First-principles data

* NaLi2AsO4 (space group Pmn21): DFT-PBEsol volume 11.5 A^3/atom